Simulation summary

Within DD-r2SCAN, a H_i center in HfZrO4 (hafnium zirconate) in Pc, No. 7 (an ordered alloy, in its lowest form at each charge) (remark: not checked against measurements) is found to have a lowest principal value of the force dipole tensor at defect charge q = -1, Fermi level at the top of the valence band (positive when it dilates the crystal) of -2.1 eV, an intermediate principal value of the force dipole tensor (elastic dipole, positive for dilation of the crystal) in the -1 charge state, EF at the valence band top of 6.1 eV and a largest principal value of the elastic dipole tensor in charge state -1 with the Fermi level at the VBM (positive for lattice expansion) of 9.5 eV.
Within hybrid DFT (HSE06), a Ru_i center in monoclinic hafnium dioxide (in its lowest form at each charge) (remark: the supercell may bias an open shell's anisotropy; not checked against measurements) is found to have a lowest principal value of the force dipole tensor at defect charge q = +1, Fermi level at the top of the valence band (positive when it dilates the crystal) of 4.2 eV, an intermediate principal value of the force dipole tensor (elastic dipole, positive for dilation of the crystal) in the +1 charge state, EF at the valence band top of 11.7 eV and a largest principal value of the elastic dipole tensor in charge state +1 with the Fermi level at the VBM (positive for lattice expansion) of 17.0 eV.
Within hybrid DFT (HSE06), H_i–N_P in 3C-gallium(III) phosphide (in its lowest form at each charge) (remark: not checked against measurements) is found to have a P_min (q = 0), lowest principal value of the elastic dipole tensor Pij (P > 0 for expansion) of -8.4 eV, an intermediate principal elastic dipole component, charge 0 (sign convention: positive = expansive) of -8.4 eV and a P1 in the 0 charge state (elastic dipole principal values ordered P1 ≥ P2 ≥ P3, positive for dilatation of the crystal) of 6.0 eV.
Within DFT-PBEsol, an Ag_i center in β-trisilicon tetranitride in P63/m, No. 176 (in the lowest form on its migration path) (remark: not checked against measurements) is found to have a lowest principal value of the force dipole tensor at defect charge q = +1, Fermi level at the top of the valence band (positive when it dilates the crystal) of 2.2 eV, an intermediate principal value of the force dipole tensor (elastic dipole, positive for dilation of the crystal) in the +1 charge state, EF at the valence band top of 7.1 eV and a largest principal value of the elastic dipole tensor in charge state +1 with the Fermi level at the VBM (positive for lattice expansion) of 7.1 eV.
A P_i center in α-aluminium oxide (in the lowest form on its migration path) was studied in DFT (r2SCAN) (remark: a rival form or path lies close; not checked against measurements), where its lowest principal value of the force dipole tensor at defect charge q = -1, Fermi level at the top of the valence band (positive when it dilates the crystal) equals 15.9 eV, its intermediate principal value of the force dipole tensor (elastic dipole, positive for dilation of the crystal) in the -1 charge state, EF at the valence band top equals 46.5 eV and its largest principal value of the elastic dipole tensor in charge state -1 with the Fermi level at the VBM (positive for lattice expansion) equals 55.1 eV.
N_Si–Al_Si in diamond cubic elemental silicon (in its lowest form at each charge) was studied in DFT (r2SCAN), where its P_min (q = 0), lowest principal value of the elastic dipole tensor Pij (P > 0 for expansion) equals -13.6 eV, its intermediate principal elastic dipole component, charge 0 (sign convention: positive = expansive) equals -13.6 eV and its P1 in the 0 charge state (elastic dipole principal values ordered P1 ≥ P2 ≥ P3, positive for dilatation of the crystal) equals -12.7 eV.
An Au_i center in wurtzite gallium(III) nitride in P63mc, No. 186 (in its lowest form at each charge) was studied in DFT (r2SCAN) (remark: not checked against measurements), where its P_min (q = 0), lowest principal value of the elastic dipole tensor Pij (P > 0 for expansion) equals 27.4 eV, its intermediate principal elastic dipole component, charge 0 (sign convention: positive = expansive) equals 28.4 eV and its P1 in the 0 charge state (elastic dipole principal values ordered P1 ≥ P2 ≥ P3, positive for dilatation of the crystal) equals 36.7 eV.
Zn_Ga–Si_Ga in InGaZnO4 (indium gallium zinc oxide) in P2/m, No. 10 (with its cations ordered, in its lowest form at each charge) was studied in hybrid DFT (HSE06) (remark: the supercell may bias an open shell's anisotropy; not checked against measurements), where its lowest principal value of the force dipole tensor at defect charge q = +1, Fermi level at the top of the valence band (positive when it dilates the crystal) equals -0.8 eV, its intermediate principal value of the force dipole tensor (elastic dipole, positive for dilation of the crystal) in the +1 charge state, EF at the valence band top equals -0.4 eV and its largest principal value of the elastic dipole tensor in charge state +1 with the Fermi level at the VBM (positive for lattice expansion) equals 8.1 eV.